We ran hybrid DFT (HSE06) on Ca on Hf's site next to S on O's site in monoclinic HfO2 (P21/c) (charge +1, spin 1/2, on the O site with 3 Hf at a mean 2.08 Å, about C1 symmetry) (remark: this charge is never the stable one) and found that its spin population summed over all Ca atoms is 0.02 electrons, its spin population summed over all Hf atoms is 0.01 electrons, its spin population summed over all O atoms is 0.49 electrons and its spin population summed over all S atoms is 0.48 electrons.